DFT results

Q³ α-cristobalite SiO2(101) surface (4.9 SiOH nm⁻²), band of the Hf-N stretch of N bonded to two C and Hf (mixed with the rock of CH3 bonded to C; the highest in wavenumber of 3 such; one mode per cell) at the reacting site after the step O-H* + Hf(NEtMe)4 → O-Hf(NEtMe)3* + HNEtMe, supercell cross-section 1.6 nm² by r²SCAN+rVV10 (remark: the product may have lower forms) → mean length of the stretching bonds 2.028 Å, Cartesian force constant between the bond's two atoms (along the bond) 17.6 eV/Å², share of the named motion in the band 31 %